Simulation summary

r²SCAN run on TaCs₃Sb₈ (C2), (201̄) facet finished: surface energy σ = 0.1 J m⁻²
r²SCAN run on PdLa₄Te₄ (P4̄3m), spin-paired calculation finished: theoretical density = 6.73 g/cc, cohesive energy of the solid = 4.84 eV/atom, total DOS at the Fermi energy = 0.629 per eV per atom
vdW-DF3-opt2 run on TiTe3 (P21/m) finished: total magnetic moment per atom = 0.0 Bohr magnetons per atom
r²SCAN+rVV10 run on SnO (Pbca) finished: calculated E_gap = 1.8 eV [expt.: SnO (P4/nmm): band gap = 0.7 eV (indirect, optical absorption)]